Formula, Symmetry, Functional, Result
K2AlInTe4, I-42m, r2SCAN meta-GGA, reciprocal of the direction-averaged inverse hole effective mass 0.618 m0
LaNbGe3, P63/mmc, SevenNet-0 (machine-learned potential), elastic stiffness coefficient c44 15.73 GPa; highest zone-center phonon frequency of the computed cell 315.8 cm-1; νH 0.365; polycrystalline P-wave velocity 4.325 km/s; polycrystalline transverse sound velocity 1.991 km/s; Debye temperature ΘD from the average sound velocity 242.0 K